Task: estimate the HSE06@PBE result for an ultrathin sheet of ordered Mo0.25W0.75Se1.5Te0.5 (in-plane uniaxial ε = +1%, ⊥ shortest lattice translation).
Answer: calculated band gap 1.8 eV

Task: estimate the HSE06 result for hexagonal Cs2HfPCl [P-6m2] (remark: doubtful: the gap is so narrow that the bands may be crossed or inverted).
Answer: calculated band gap 0.1 eV